DFT results

compound  system  theory  remark  ε(+1/-1) − E_VBM (monolayer MoS2) [eV]
interstitial hydrogen near the interface between amorphous Al2O3 and monolayer MoS2  0.4 Å into the amorphous Al2O3 from interface 1, bonded to 1 O at charge +1, bonded to 1 S at charge -1  r2SCAN+rVV10  one site in one model; one charge is only metastable; the same calculation in HSE06 missed its lab check  2.39